Calculations on the (010) surface plane of double perovskite CoCa₂TeO₆ (t_film = 8.4 Å) with rMS-RPBEl yield a net magnetic moment of 0.37 μB/atom.